formula; space group; case; method; maximum PF/τ at 300 K [×10¹⁰ W/(m K² s)]; maximum PF/τ at 600 K [×10¹⁰ W/(m K² s)]; maximum PF/τ at 900 K [×10¹⁰ W/(m K² s)]
TlBS3; P21/c; conduction electrons; HSE06 + SOC; 7.8; 20; 26